## SrMo5O8 (space group P21/c, monoclinic)
r2SCAN meta-GGA results
heat of formation: -2.2 eV/atom

## CdZn2Ge3As2P4 (space group Fdd2, orthorhombic)
r2SCAN meta-GGA results
heat of formation: -0.2 eV/atom

## Ti2O3 (space group C2/c, monoclinic)
r²SCAN+U results
heat of formation: -3.1 eV/atom
measured: Ti2O3 (R-3c): formation enthalpy -1521.6 kJ/mol (298 K)

## Tl4BaTe7 (space group C2)
r²SCAN+rVV10 results
heat of formation: -0.4 eV/atom